Calculated properties

| Crystal | Space group | Case | Method | DOS near E_F (about ±0.4 eV) [states/eV per atom] |
|---|---|---|---|---|
| Mo2TiSi6 | C222, No. 21 | - | PBEsol | 0.361 |
| InCu3O2 | R-3m | - | PW91 | 0.107 |
| ZrTi2N3 | P-3m1 | Sn substituting for Ti, 1 in 8 | vdW-DF-cx | 0.418 |
| zinc-blende BiGa | - | tin incorporated on the bismuth sublattice (Sn_Bi), site fraction 1/16 | PBEsol | 0.186 |